When V2Pb3BaO8 [Amm2, orthorhombic] is calculated with DFT (PBEsol) (remark: doubtful: the cell and its end members may not have kept one structure), the Ba2VO4–Pb2VO4 mixing energy (I4/mmm endmembers as reference) is -1.827 meV/atom.